crystal & case & functional & remark & result \\
\hline
amorphous Al2O3 with 7.2 F per nm² & Cl atom (in Cl3Hf; bonded to Hf; Cl-Hf 2.33 Å) of reacted HfCl4 (split into Cl3Hf (on F and O) and Cl (on Al)), coverage 0.90 per nm² & PBEsol ΔSCF on r2SCAN+rVV10 geometries & its lab check passed, but had no case like this; one small patch, and a learned potential made the glass; the surface is metastable, as it has a lower form; other products may be lower & Cl 2p3/2 core ionization energy (relative to the vacuum level of the surface with no adsorbate, calibrated using one experimental peak) 205.31 eV \\
clean MgO(100) slab & Cl atom (bonded to Ti, and to Mg of the surface; one of 4 alike) of intact adsorbed TiCl4, adsorption density 0.71 nm⁻² & PBEsol ΔSCF on r2SCAN+rVV10 geometries & its lab check passed, but had no case like this; a bond of the surface opens & Cl 2p3/2 core ionization energy (relative to the vacuum level of the surface with no adsorbate, calibrated using one experimental peak) 203.33 eV \\
Ir(111), with a quarter layer of O in fcc hollows (2×2) & Cl atom (bonded to Si, and to Ir of the surface) of intact adsorbed SiCl4, coverage 0.98 per nm² & PBEsol ΔSCF on r2SCAN+rVV10 geometries & its lab check passed, but had no case like this; at best metastable, as a reacted form is lower & chlorine 2p3/2 electron binding energy below the Fermi level after calibration against a single experimental peak 199.73 eV \\
bare Ru(0001) & Cl atom (in ClIn; bonded to In) of reacted InCl3 (split into ClIn (on Ru) and 2 × Cl (on Ru)), coverage 0.99 per nm² & r2SCAN ΔSCF on r2SCAN+rVV10 geometries & its lab check passed, but had no case like this; other products may be lower; a charge-transfer final state, so the main line may lie higher & chlorine 2p3/2 electron binding energy below the Fermi level after calibration against a single experimental peak 198.01 eV \\
clean hexagonal La$_2$O$_3$(0001) & Cl atom (in Cl3Hf; bonded to Hf, and to La of the surface) of the adsorbed product of the step HfCl4 → HfCl3* + Cl*, adsorption density 0.83 nm⁻² & r2SCAN ΔSCF on r2SCAN+rVV10 geometries & its lab check passed, but had no case like this; the product may have lower forms; a little less sure, as it converged slowly & Cl 2p3/2 core ionization energy (relative to the vacuum level of the surface with no adsorbate, calibrated using one experimental peak) 203.39 eV \\
clean Si(100)-p(2×2) with buckled dimers & Cl atom (in CH3AlCl; bonded to Al) of reacted AlMe2Cl (split into CH3AlCl (on Si) and CH3 (on Si)), adsorption density 0.85 nm⁻² & HSE06 ΔSCF on r2SCAN+rVV10 geometries & its lab check passed, but had no case like this; other products may be lower & Cl 2p3/2 core ionization energy (relative to the vacuum level of the surface with no adsorbate, calibrated using one experimental peak) 203.29 eV \\
bare amorphous InGaZnO4 & Cl atom (in BCl2; bonded to B) of reacted BCl3 (split into BCl2 (on O and Zn) and Cl (on Ga)), coverage 0.86 per nm² & r2SCAN ΔSCF on r2SCAN+rVV10 geometries & its lab check passed, but had no case like this; one small patch, and a learned potential made the glass; other products may be lower & Cl 2p3/2 core ionization energy (relative to the vacuum level of the surface with no adsorbate, calibrated using one experimental peak) 205.91 eV \\
clean AlN(10$\bar{1}$0) slab & Cl atom (in AlCl2; bonded to Al, and to Al of the surface) of reacted AlCl3 (split into AlCl2 (on Al and N) and Cl (on Al)), adsorption density 1.08 nm⁻² & PBEsol ΔSCF on r2SCAN+rVV10 geometries & its lab check passed, but had no case like this; other products may be lower & Cl 2p3/2 core ionization energy (relative to the vacuum level of the surface with no adsorbate, calibrated using one experimental peak) 205.14 eV \\
(101) face of alpha-cristobalite SiO$_2$ carrying 4.9 hydroxyls per square nanometre as single silanols & Cl atom (in Cl3Zr; bonded to Zr; accepting an H bond from O; one of 3 alike) of the adsorbed product of the step O-SiMe3* + ZrCl4 → O-ZrCl3* + SiMe3Cl (earlier: SiMe3(NMe2) binds at O-H and loses NMe2 as HNMe2), adsorption density 0.61 nm⁻² & PBEsol ΔSCF on r2SCAN+rVV10 geometries & its lab check passed, but had no case like this; the product may have lower forms & Cl 2p3/2 core ionization energy (relative to the vacuum level of the surface with no adsorbate, calibrated using one experimental peak) 204.76 eV \\
bare Mo(110) & Cl atom (bonded to Ti, and to Mo of the surface; one of 2 alike) of intact adsorbed TiCl4, coverage 0.89 per nm² & RPBE ΔSCF on r2SCAN+rVV10 geometries & its lab check passed, but had no case like this; partly dissociated, with a bond stretched by over 18%; at best metastable, as a reacted form is lower & chlorine 2p3/2 electron binding energy below the Fermi level after calibration against a single experimental peak 198.93 eV \\
bare W(110) & Cl atom (bonded to 3 W of the surface; one of 2 alike) of reacted MoOCl4 (split into Cl2Mo (on W), O (on W) and 2 × Cl (on W)), coverage 0.88 per nm² & PBEsol ΔSCF on r2SCAN+rVV10 geometries & its lab check passed, but had no case like this; other products may be lower & chlorine 2p3/2 electron binding energy below the Fermi level after calibration against a single experimental peak 199.53 eV \\
β-Si$_3$N$_4$ (0001) with surface densities of 6.0 nm⁻² for NH$_2$ and 6.0 nm⁻² for NH & Cl atom (in ClHSi; bonded to Si) of the adsorbed product of the step N-SiH2Cl* + H → N-SiHCl* + H2 (earlier: SiH2Cl2 binds at N-H and loses Cl as HCl), adsorption density 0.67 nm⁻² & HSE06 ΔSCF on r2SCAN+rVV10 geometries & its lab check passed, but had no case like this; the product may have lower forms & Cl 2p3/2 core ionization energy (relative to the vacuum level of the surface with no adsorbate, calibrated using one experimental peak) 203.86 eV \\
clean TiN(100) slab & Cl atom (bonded to Ti of the surface) of the adsorbed product of the step MoO2Cl2 → MoO2Cl* + Cl*, adsorption density 0.86 nm⁻² & PBEsol ΔSCF on r2SCAN+rVV10 geometries & its lab check passed, but had no case like this; the product may have lower forms & chlorine 2p3/2 electron binding energy below the Fermi level after calibration against a single experimental peak 198.00 eV \\
bare C54-TiSi2(001) & Cl atom (in Cl3Ti; bonded to Ti, and to Ti of the surface; one of 3 alike) of reacted TiCl4 (split into Cl3Ti (on Si and Ti) and Cl (on Ti)), coverage 0.64 per nm² & PBEsol ΔSCF on r2SCAN+rVV10 geometries & its lab check passed, but had no case like this; the thin slab distorts; the surface is metastable, as it has a lower form; other products may be lower & chlorine 2p3/2 electron binding energy below the Fermi level after calibration against a single experimental peak 199.30 eV \\
($\bar{1}$11)-oriented monoclinic HfO$_2$ after surface hydroxylation (2.3 × 10¹⁴ terminal and 2.3 × 10¹⁴ bridging OH groups/cm²) & Cl atom (bonded to Hf of the surface; accepting an H bond from O) of reacted SiCl4 (split into Cl3Si (on Hf and O) and Cl (on Hf)), adsorption density 0.76 nm⁻² & HSE06 ΔSCF on r2SCAN+rVV10 geometries & its lab check passed, but had no case like this; other products may be lower & Cl 2p3/2 core ionization energy (relative to the vacuum level of the surface with no adsorbate, calibrated using one experimental peak) 202.72 eV \\
pristine (010) facet of Pnma NiSi (smallest lattice constant b) & Cl atom (bonded to Zr, and to Si of the surface) of intact adsorbed ZrCl4, adsorption density 0.89 nm⁻² & r2SCAN ΔSCF on r2SCAN+rVV10 geometries & its lab check passed, but had no case like this; the thin slab distorts; the surface is metastable, as it has a lower form; a bond of the surface opens & chlorine 2p3/2 electron binding energy below the Fermi level after calibration against a single experimental peak 199.26 eV \\